formula  symmetry  method  result  experiment
Cs2Tl3I7  P4/mmm, tetragonal  DFT-HSE06  calculated minimum direct band gap 0.97 eV  -
Ag2PdCl5  P-1, triclinic  DFT-HSE06  calculated minimum direct band gap 0.84 eV  -
Li3AlS3  C2, monoclinic  DFT-HSE06  calculated minimum direct band gap 4.96 eV  -
Li3CaSiN3  P-1, triclinic  DFT-HSE06  calculated minimum direct band gap 4.16 eV  -
ZnCo2F6  Immm, orthorhombic  r2SCAN+rVV10  calculated minimum direct band gap 2.80 eV  -
hocartite (Ag2FeSnS4)  -  DFT-r2SCAN  calculated minimum direct band gap 0.75 eV  -
CsLuF4  P-3m1  DFT-HSE06  calculated minimum direct band gap 8.82 eV; density 5.86 g/cm³; formation energy with respect to competing phases 75 meV/atom  -
CsBe2F5  P31m, trigonal  DFT-HSE06  calculated minimum direct band gap 8.86 eV; density 3.22 g/cm³; formation energy with respect to competing phases 15 meV/atom  -
MnCrOF5  P1, triclinic  r2SCAN+rVV10  calculated minimum direct band gap 0.67 eV  -
Li2SrP4O12  C2  DFT-HSE06  calculated minimum direct band gap 7.41 eV; density 2.69 g/cm³  -
CdAl2HfS6  P-3m1  DFT-HSE06  calculated minimum direct band gap 1.04 eV  -
Ba2PdO2Cl2  I4/mmm, tetragonal  DFT-HSE06  calculated minimum direct band gap 1.56 eV; density 5.54 g/cm³  -
beta-lead(II) fluoride  -  DFT-r2SCAN  calculated minimum direct band gap 5.07 eV  band gap 5.0 eV (cubic)
LiMn2AgAs2  P4222, tetragonal  DFT-HSE06  calculated minimum direct band gap 1.28 eV; density 5.34 g/cm³  -
CuBr  Pa-3  DFT-HSE06  calculated minimum direct band gap 1.76 eV  CuBr (cubic, F-43m): band gap 2.94 eV (300 K, direct)
Rb2LiScBr6  Fm-3m, cubic  DFT-HSE06  calculated minimum direct band gap 4.36 eV  -
CdTe2  Pa-3, cubic  DFT-HSE06  calculated minimum direct band gap 1.30 eV  -
β-lithium gallium oxide  -  DFT-HSE06  calculated minimum direct band gap 5.09 eV; density 4.18 g/cm³; formation energy with respect to competing phases -100 meV/atom  band gap 5.2 eV, density 4.19 g/cm³ (orthorhombic, class 2mm)
PbBi6Te10  R-3m, rhombohedral  DFT-HSE06  calculated minimum direct band gap 0.84 eV  -
CsLa2CuSe4  Cmcm, orthorhombic  DFT-HSE06  calculated minimum direct band gap 1.91 eV  -
PbAu2SeS  P212121  DFT-HSE06  calculated minimum direct band gap 1.48 eV  -
Tl2Pd3Se4  Fmmm, orthorhombic  DFT-r2SCAN  calculated minimum direct band gap 0.59 eV; calculated Eg (with SOC) 0.24 eV  -
sodium hydrogen selenide (NaHSe)  Ama2, orthorhombic  DFT-HSE06  calculated minimum direct band gap 3.72 eV  -
NaBO2  R-3m  DFT-HSE06  calculated minimum direct band gap 6.15 eV  -